Computed values

An O atom (bonded to 2 In and 1 Ga; 2.90 Å from the defect) at an O vacancy holding one H (charge +1; as H on metal; the missing O was bonded to 1 In, 2 Ga and 1 Zn; nearest metals Ga at 1.8 Å, Zn at 2.1 Å, In at 2.3 Å, Ga at 2.3 Å and Ga at 3.4 Å) in glassy InGaZnO4 was studied in LAK on r2SCAN geometries (remark: such values missed their lab check; a learned potential made the glass), where its quadrupole coupling C_Q of ¹⁷O equals 4.29 MHz.

polar orthorhombic (Pca21) Hf0.5Zr0.5O2 with Ge on 6.25% of the cation sites (epitaxially strained to the (111) plane of the polar phase at -1% biaxial strain, in its own lowest-energy orientation, single Hf15Zr15Ge2O64 SQS) was studied in r2SCAN (remark: not checked against measurements), where its energy relative to the polar Pca21 film equals 0.0 meV per formula unit.

Within rev-vdW-DF2, substitutional S at the Ta site 1.2 Å below the Si-terminated TaSi2(10-12) surface (S displaced from the lattice site after relaxation) (remark: metastable, as the impurity lies lower away from the site) is found to have a height of S above the clean surface's top atoms of 0.17 Å, a displacement of S from the lattice site of 1.95 Å, a distance from S to the nearest Si of 2.25 Å, a distance from S to the nearest Ta of 2.58 Å, a Bader charge of S of -0.92 e and a largest displacement of a host atom of 1.14 Å.

the gas-phase dissociative ionization e⁻ + HfMe(NMe2) → Hf(NMe2)⁺ + CH3 + 2 e⁻ was studied in PBE0-D3(BJ)//ωB97X-D3(BJ) (remark: not checked against measurements; the spin-orbit correction may lower a closed shell slightly too much), where its thermochemical threshold energy at 0 K equals 8.87 eV.

Within BEEF-vdW on rev-vdW-DF2 geometries, an ordered monolayer of the carboxylic acid C13H26O2 (R-COOH → RCOO* + ½ H2, R = dodecyl) on bare (110)-oriented molybdenum surface (remark: not checked against measurements; a small difference, which magnifies errors; at one density or more, a carboxylate has bent over, and binds through its carbon too) is found to have a reaction energy per added molecule (on going from 3.58 to 4.09 per nm², negative if favourable) of -1.1 eV and a reaction energy per added molecule (on going from 4.09 to 4.77 per nm², negative if favourable) of -2.6 eV.

the cleavage of the Si–Sn bond by aqueous HF2⁻ in the SiF3-SnH3 cluster model of SiGeSn (3 added explicit waters, c(etchant) = 1 mol/L, along the associative path) was studied in PBE0-D3(BJ)/SMD//B3LYP-D4 (remark: this method missed its lab check; the change with temperature is unreliable; rough, as its top isn't a saddle), where its log10 of the Eyring rate per bond in s⁻¹ (80 °C, 1 mol/L of etchant) equals 7.4.

An In antisite on the As site in CuAu-I ordered GaInAs2 (In and Ga in alternate (001) planes (the real alloy is mostly random), charge 0, atom: Ga with 3 As at 2.46 to 2.48 Å and 1 In at 2.53 Å, 2.5 Å from the defect) was studied in HSE06 ΔSCF on r2SCAN geometries (remark: such values missed their lab check, which had only other elements; one k-point can split like atoms by about 0.3 eV), where its core-level Ga 2p binding-energy shift (relative to the perfect crystal) equals -0.54 eV.

AlBrI3(ads) → AlBrI2(ads) + I(ads) on Al-terminated γ-TiAl(110) was studied in harmonic transition-state theory on RPBE//rev-vdW-DF2, where its log10 of the forward rate constant in s⁻¹ (200 °C) equals 12.2, its log10 of the forward rate constant in s⁻¹ (300 °C) equals 12.2, its log10 of the forward rate constant in s⁻¹ (400 °C) equals 12.2 and its log10 of the backward rate constant in s⁻¹ (300 °C, per site at unit coverages) equals 2.7.

Within r2SCAN on r2SCAN+rVV10 geometries, an S atom (bonded to 2 H, and to Al of the surface; donating an H bond to O) of intact adsorbed H2S on pristine am-Al2O3 surface (adsorbate coverage of 0.90 per nm²) (remark: one small patch, and a learned potential made the glass; at best metastable, as a reacted form is lower) is found to have a Bader charge of S (ground state) of -0.07 e, a Bader charge of S (with the core hole, counting its charge) of -0.12 e and an adsorbate's gain of Bader electrons with the core hole (which overstates the charge transfer) of 0.20.

gaseous Mo(CO)2(CNMe)⁺ (doublet, cation of: dicarbonyl(methyl isocyanide)molybdenum) was studied in ωB97M-V//ωB97X-D3(BJ) (remark: a ground state's spin is unsure), where its electronic energy of the quartet relative to the doublet equals 0.13 eV.

Within r2SCAN+rVV10, the reaction MoF6 → MoF5* + F* on bare Cu(111) (0.88 nm² cell) (remark: this method missed its lab check on barriers) is found to have an activation barrier (from the adsorbed state) of 0.82 eV and a transition-state energy (relative to the separated reactants) of -0.73 eV.

Pd(CO) → Pd + CO (gas phase) was studied in B2GP-PLYP-D3(BJ)//ωB97X-D3(BJ) (remark: not checked against measurements), where its bond dissociation energy at 0 K equals 1.98 eV.

rhodium cluster containing 2 atoms on alpha-cristobalite SiO2(101), single silanol density 4.9 per nm² (lowest-energy non-flat-lying structure) was studied in r2SCAN+rVV10, where its shortest Rh-Rh distance within the cluster equals 2.24 Å, its shortest distance to a surface H atom equals 2.22 Å, its net Bader charge on the cluster equals 0.14 e, its net Hirshfeld spin moment on the cluster equals 3.9 μB and its adhesion energy against the free cluster frozen in this shape (positive if bound) equals 1.28 eV.

W3O8 in Pbam, orthorhombic was studied in rev-vdW-DF2 (remark: not checked against measurements), where its harmonic enthalpy of formation at 298 K (from solid W and O2 gas at 1 bar) equals -2.228 eV/atom.

tetragonal (P42/nmc) Hf0.5Zr0.5O2 with Mg on 3.12% of the cation sites and compensating vacancies on 1.56% of the O sites (clamped to the polar phase's (001) plane at -2% biaxial strain, in its own lowest orientation, one quasi-random Zr16Hf15MgO63 cell) was studied in r2SCAN+rVV10, where its volume per cation site equals 32.92 Å³ and its mean in-plane stress (positive if tensile) equals -3.3 GPa.

the asymmetric 25° boundary between (-2 2 0 5)- and (-1 1 0 1)-terminated grains of hcp Ru was studied in r2SCAN, where its excess volume per area equals 0.19 Å and its shortest Ru-Ru distance equals 2.46 Å.

Within transition-state theory on r2SCAN+rVV10, the reaction [C5HF6O2]* + MoO2Cl2 → Cl* + [C5HF6O2]MoO2Cl* at a full inhibitor layer of hexafluoroacetylacetone (enol) (bound by Hhfac → C5HO2F6* + ½ H2; 2.8 per nm²) on bare TiN(100) (1.78 nm² cell, gas at 10 Pa) (remark: not checked against measurements; its electronic state is in doubt; other bonds change too; the product can fall back, so it assumes a further step that takes 1 s; with estimated vibrations) is found to have a log10 of the net rate per site in s⁻¹, ignoring competing reactions (250 °C) of -18.4, a log10 of the net rate per site in s⁻¹, ignoring competing reactions (400 °C) of -17.4 and a log10 of the net rate per site in s⁻¹, ignoring competing reactions (550 °C) of -16.8.

the gas-phase dissociative ionization e⁻ + Ga(NHMe)3 → Ga(NHMe)2 + NHMe⁺ (rearranged) + 2 e⁻ was studied in ωB97M-V//ωB97X-D3(BJ) (remark: not checked against measurements), where its thermochemical threshold energy at 0 K equals 9.43 eV.

Intact adsorbed hexafluoroacetylacetone (enol) on bare NiAl(110) (coverage 1.08 per nm²) was studied in r2SCAN on r2SCAN+rVV10 geometries, where its work function with the adsorbate equals 5.09 eV.

Within dielectric-dependent range-separated hybrid r2SCAN, P_Se + V_Se (same atomic plane) in a free-standing 2H-WSe2 ML (remark: depends on the cell's size; a charge is only barely stable; such values missed their lab check) is found to have a transition level above valence band (+1/0) of 0.04 eV, a transition level below conduction band (+1/0) of 2.54 eV and a transition level relative to the vacuum level (+1/0) of -5.73 eV.

Within r2SCAN on r2SCAN+rVV10 geometries, the 180° DW on (11-20) in wurtzite-type Al0.542Sc0.458N (armchair IDB, one randomly generated alloy supercell, N = 240 sites) (remark: not checked against measurements) is found to have a wall energy of 161 mJ/m² and a mean barrier for the wall to move one step, held flat of 119 mJ/m².

Within r2SCAN, the Ag interstitial in m-hafnium oxide (charge-state-specific ground-state geometry) (remark: not checked against measurements) is found to have a lowest principal value of the elastic dipole (positive if it expands the crystal) (charge +1, Fermi level at the valence band top) of 8.4 eV, a middle principal value of the elastic dipole (positive if it expands the crystal) (charge +1, Fermi level at the valence band top) of 15.6 eV and a highest principal value of the elastic dipole (positive if it expands the crystal) (charge +1, Fermi level at the valence band top) of 19.0 eV.

gaseous CoFCl⁻ (triplet, anion of: chlorofluorocobalt) was studied in ωB97X-D3(BJ), where its harmonic wavenumber (mode 1 of 4 in ascending order) equals 130 cm-1, its harmonic wavenumber (mode 2 of 4 in ascending order) equals 132 cm-1, its harmonic wavenumber (mode 3 of 4 in ascending order) equals 326 cm-1 and its harmonic wavenumber (mode 4 of 4 in ascending order) equals 548 cm-1.

the unimolecular decomposition of MoSF(g) to MoF(g) and S(g) was studied in ωB97M-V//ωB97X-D3(BJ) (remark: not checked against measurements), where its bond dissociation energy at 0 K equals 4.44 eV.